- splitting of surface-bound SiH2I2 into adsorbed SiHI2 and one hydrogen adatom on the silicon-terminated (110) face of Mo3Si precovered with 7.4 bromine atoms per square nanometer, 1.35 nm² cell: harmonic transition-state theory on RPBE//rev-vdW-DF2 (remark: the layer rearranges into a higher form than its reference, and a lower one may exist; any barrier to entering the layer is left out; only an estimate, as no saddle converged) log10 of the reaction probability per collision from the gas (300 °C, if the layer doesn't block it) -25.0
- WOF4* → WOF3* + F* on tetragonal WSi2(112), Si-terminated, 3.2 N(CH3)2 nm⁻² precoverage, 1.24 nm² cell: harmonic transition-state theory on rev-vdW-DF2 (remark: this method missed its lab check on clean surfaces' barriers; any barrier to entering the layer is left out; DFT didn't follow the whole path; may be too fast, as any rise to the separated fragments isn't counted) log10 of the reaction probability per collision from the gas (300 °C, if the layer doesn't block it) -2.8
- the reaction Sc(MeCp)3* → Sc(MeCp)2* + (MeCp)* on Al/Sc-terminated Al3Sc(111) precovered with 2.0 (MeCp) per nm², 2.03 nm² cell: harmonic transition-state theory on RPBE//rev-vdW-DF2 (remark: the barrier may be too high, as the path starts above the reactants' lowest state; the surface itself rearranges; the layer rearranges into a higher form than its reference, and a lower one may exist; any barrier to entering the layer is left out; no saddle, and the path may rise further; may be too fast, as any rise to the separated fragments isn't counted) log10 of the reaction probability per collision from the gas (300 °C, if the layer doesn't block it) -28.7
- reaction chd* → cyclo[CH2CHCHCHCHCH]* + H* on Rh(111) precovered with 1.9 (Cp) per nm², 1.57 nm² cell, chd: 1,3-cyclohexadiene: harmonic transition-state theory on RPBE//rev-vdW-DF2 (remark: any barrier to entering the layer is left out; may be too fast, as any rise to the separated fragments isn't counted) log10 of the reaction probability per collision from the gas (300 °C, if the layer doesn't block it) -7.7
- the reaction HCOOH* → HCOO* + H* on Ru(0001) precovered with 2.9 CH2CHCH2 per nm², 1.02 nm² cell: harmonic transition-state theory on r2SCAN+rVV10//rev-vdW-DF2 (remark: the same calculation in rev-vdW-DF2 missed its lab check on clean surfaces' barriers; any barrier to entering the layer is left out) log10 of the reaction probability per collision from the gas (300 °C, if the layer doesn't block it) 0.0
- reaction MoCp(CO)2(NO)* → Mo(cyclo[CCHCHCHCH])(CO)2(NO)* + H* on Mo(110) precovered with 9.1 CO per nm², 1.75 nm² cell: harmonic transition-state theory on rev-vdW-DF2 (remark: this method missed its lab check on clean surfaces' barriers; the barrier may be too high, as the path starts above the reactants' lowest state; the layer rearranges into a higher form than its reference, and a lower one may exist; any barrier to entering the layer is left out; may be too fast, as any rise to the separated fragments isn't counted) log10 of the reaction probability per collision from the gas (300 °C, if the layer doesn't block it) 0.0
- cleavage of SiH2Cl2* into SiH2Cl* + Cl* on a NiSi2(111) slab terminated by Si and pre-covered by 5.2 CH2CHCH2 per nm², 1.15 nm² cell: harmonic transition-state theory on optB88-vdW//rev-vdW-DF2 (remark: the same calculation in rev-vdW-DF2 missed its lab check on clean surfaces' barriers; the layer has a lower arrangement that the search missed; the surface itself rearranges; the layer rearranges into a higher form than its reference, and a lower one may exist; the search may have missed a lower arrangement of the layer; the barrier may be too low, as DFT didn't follow the whole path) log10 of the reaction probability per collision from the gas (300 °C, if the layer doesn't block it) -13.0
- reaction AlH3(N(CH3)3)* → AlH2(N(CH3)3)* + H* on Al-terminated Al3Ti(110) precovered with 3.6 N(CH3)2 per nm², 1.4 nm² cell: harmonic transition-state theory on optB88-vdW//rev-vdW-DF2 (remark: the same calculation in rev-vdW-DF2 missed its lab check on clean surfaces' barriers; the layer rearranges into a higher form than its reference, and a lower one may exist; any barrier to entering the layer is left out; may be too fast, as any rise to the separated fragments isn't counted) log10 of the reaction probability per collision from the gas (300 °C, if the layer doesn't block it) -3.2